First-principles data

Crystal, Space group, System, Theory, Remark, Result
TiPt₃Se₈, P-3m1, -, rVV10, "doubtful: the average over energy may be far from the value at the Fermi level itself, and can even change the other way", "near-Fermi-level density of states (DOS, window half-width ≈ 0.4 eV) 0.351 states/eV per atom"
LaY5P6, C2/m, -, DFT-r2SCAN, -, E_f -1.86 eV atom⁻¹
wolframite indium tantalate, -, "Ta-site La (La_Ta), 1 out of 4", DFT-r2SCAN, -, calculated largest Eg near the Fermi energy 3.725 eV; calculated E_gap (HOMO-LUMO) 0.000 eV
Ti₆PtTe₂(10-10) surface, P-62m, slab thickness = 6.2 Å, DFT-r2SCAN, -, mean NN distance 2.640 Å; film thickness t from the outermost nuclear positions 4.501 Å; smallest interatomic separation 2.466 Å
IrSn, P-3m1, "Cd substituting for Ir, 1 in 18", r2SCAN+SOC, doubtful: it includes the strain energy of another functional's geometry, energy of substitution 0.49 eV
ZrZnInAl, Pmmm, "In-site Ag (Ag_In), 1 out of 8", BEEF-vdW, -, "near-Fermi-level density of states (DOS, window half-width ≈ 0.4 eV) 0.292 states/eV per atom"
ordered Hf₀.₅Zr₀.₅Se₂, Pc, -, DFT-PBEsol, doubtful, electron effective mass 1.72 m_e
Na2ThAg2Se4, C2/m, "(001) surface, 6.9 Å film", HISS, -, "calculated direct gap Eg,dir 2.348 eV"